## bare W(110) versus amorphous Si3N4 with 4.3 NH2 and 4.3 NH per nm², initial uptake of bis(cyclopentadienyl)dihydridomolybdenum after the inhibitor (dimethylamino)trimethylsilane (100 Pa; a full layer wherever it stays), precursor at 10 Pa
transition-state theory on rev-vdW-DF2//r²SCAN+rVV10 (no better than guessing on published processes) results
remark: this method missed its lab check on sticking probabilities; first steps on ideal surfaces, not a film's selectivity; one patch of a glass that a learned potential made; the slab has a lower form; this approach missed its lab check on selectivity; uptake on W(110) is rough
orders of magnitude by which uptake on W(110) is faster than on Si$_{3}$N$_{4}$ at 150 °C: 8.4
orders of magnitude by which uptake on W(110) is faster than on Si$_{3}$N$_{4}$ at 250 °C: 6.9
orders of magnitude by which uptake on W(110) is faster than on Si$_{3}$N$_{4}$ at 350 °C: 5.9